Calculated properties

## CF₂ on 4H-SiC(0001) terminated by one OH group per surface Si atom, adsorbed as the whole molecule, 1.02 per square nanometre
rev-vdW-DF2//r²SCAN+rVV10 results
remark: not checked against measurements; an idealized termination; at best metastable, as a reacted form is lower in r2SCAN+rVV10
E_ads (negative for stable adsorption): -0.29 eV